Ta2Al in I4/mcm, (101) surface, 17.8 Å film | WC | E_vac − EF 3.96 eV
intermetallic Ti5In6 in No. 71, (001) face, slab thickness = 6.6 Å | r²SCAN | electronic density of states near the Fermi level (within about 0.2 eV) 1.277 states/eV per atom
ordered Hf0.6Zr0.4Se2 in No. 12, 2D form, 1-layer-thick film | r2SCAN+D3(BJ)-ATM | ionisation energy 5.89 eV
BaAlP2O8 in P-3m1, neutral O vacancy (4-fold site), 36-atom cell, from the pure elements | mBEEF (remark: doubtful: it includes the strain energy of another functional's geometry) | E_f 0.66 eV
AgCuAl2Te4 (silver copper aluminum telluride) in No. 121, (100) face, slab thickness = 6.1 Å | HSE06 | electron affinity (EA) 4.20 eV
Tl3CdSb (thallium cadmium antimonide) in No. 11 | PBEsol | V/N 27.2 Å^3/atom
Ga2GeSe in No. 122, (110) face, slab thickness = 6.1 Å | r²SCAN | electron affinity (EA) 4.62 eV
La2NiRuO6 (lanthanum nickel ruthenium oxide) in No. 14, (010) face, slab thickness = 5.6 Å | r2SCAN+rVV10 (remark: doubtful: it includes the strain energy of another functional's geometry) | surface formation energy 1.54 J/m2